DFT results

According to rev-vdW-DF2, Al(dmap)I adsorbed on Al/Cu-terminated η2-CuAl(001) (axes b < c < a) (dmap: 1-dimethylamino-2-propoxide) has an Al–N bond length in the adsorbate of 2.09 Å, a longest C-N bond length in the adsorbate of 1.49 Å and an Al–I bond length in the adsorbate of 2.67 Å.